Calculated properties

* O vacancy near the interface of SiO2 on the polar faces of 4H-SiC, 2.6 Å into the amorphous SiO2 from interface 2, the C face, (000-1), of 4H-SiC against SiO2, total charge 0, reaction: Si-Si + H2O → Si-OH + H-Si: HSE06 (remark: one path at one site in one model; an end point may not be fully relaxed; not checked against measurements) energy of the final state relative to the neutral site alone and H2O in the gas -1.98 eV